DFT results

With DFT (PBEsol), we obtain for ordered Zn0.5Hg0.5Se0.5Te0.5 (space group P3m1) (+3% biaxial strain in the (001) plane) a lowest zone-centre optic mode frequency (negative when imaginary) of 21.21 cm^-1.